Simulation summary

## Sn2W2MoS10, sheet
PBEsol results
formation energy per atom: -0.47 eV atom⁻¹

## ScYAl<sub>2</sub>O<sub>6</sub> (space group P4/mmm)
PBE results
formation energy per atom: -2.99 eV atom⁻¹